Calculated properties

Calculations on a fluorine–calcium defect pair (F_{i}–Ca_{Ga}) in wurtzite GaN (space group P63mc) (charge -1, spin 1/2, about C1 symmetry, nucleus: Ga with 4 N at 1.93 to 1.97 Å, 1.97 Å from the atom with the most spin) with HSE06 hybrid DFT (remark: the isotropic part lacks core polarization) yield a smallest-magnitude principal value of the ⁶⁹Ga hyperfine tensor of -75.3 MHz, a gallium-69 hyperfine parameter along the principal axis of second-strongest coupling of -76.2 MHz and a ⁶⁹Ga principal hyperfine coupling constant (largest in magnitude) of -81.9 MHz.